{"formula": "bare Pnma-NiSi(010) (shortest cell edge along b)", "case": "surface Ni atom (bonded to 4 Si, and to Cl and Ta of the adsorbate; 0.3 Å above the adsorbate-free surface's top heavy atom) beside intact adsorbed TaCl5, coverage 0.89 per nm²", "xc": "RPBE ΔSCF on r²SCAN+rVV10 geometries", "remark": "its lab check passed, but had no case like this; the thin slab distorts; the surface is metastable, as it has a lower form; at best metastable, as a reacted form is lower", "E_B(Ni 2p3/2) − E_B(substrate Ni 2p3/2) [eV]": -0.56}